First-principles data

At the RPBE on rescaled rev-vdW-DF2 geometries level, an interstitial H atom in the subsurface layers of the Ni/Si-terminated NiSi(111) slab (axes b < a < c, the most weakly bound atom of an adsorbed layer of 10.4 H atoms/nm² (8 per cell), with the others left on the surface, most stable site 2.15 to 4.3 Å deep) (remark: the same calculation in rev-vdW-DF2 missed its lab check on pure metals; reference state: metastable, as a structure with two adatoms bonded lies lower) shows an energy referenced to hydrogen adsorbed on the surface of 0.91 eV.
According to BEEF-vdW on rescaled rev-vdW-DF2 geometries, subsurface interstitial H under the Cu(111) surface (the most weakly bound atom of an adsorbed layer of 9.9 H atoms/nm² (5 per cell), with the others left on the surface, most stable site up to 2.15 Å deep) (remark: the same calculation in rev-vdW-DF2 missed its lab check on pure metals) has an energy referenced to hydrogen adsorbed on the surface of 0.55 eV.